Formula	Case	Functional	Remark	Result
α-cristobalite SiO2(101) with 4.9 single silanols per nm²	reaction O-Ta(NMe2)4* + NH3 → O-Ta(NH2)(NMe2)3* + HNMe2 (co-reactant's ligand exchange; following O-H* + Ta(NMe2)5 → O-Ta(NMe2)4* + HNMe2; the grafted Ta is bonded to one O of the surface), 1.63 nm² cell	HSE06-D3(BJ)//r²SCAN+rVV10	not checked against measurements	reactant adsorption energy (negative if bound) -0.51 eV; E(separated products) − E(separated reactants) 0.18 eV; reaction energy for the lowest-energy site found, between separated reactants and separated products -0.15 eV; energy of the adsorbed products relative to the separated reactants, before desorption -0.56 eV; energy of desorption of the gaseous product 0.74 eV
Si(110) with a monolayer of H (one on each outermost Si atom)	etch step (*Si)(*SiH)2Si(OCH3) + HF(g) → (*Si)(*SiH)SiF(OCH3) + *SiH2 (HF breaking the Si-Si chain bond), 1.25 nm² cell	r²SCAN+rVV10	not checked against measurements	E$_{ads}$ of the reactant (negative if bound) -0.38 eV; ΔE (separated reactants → product) -0.29 eV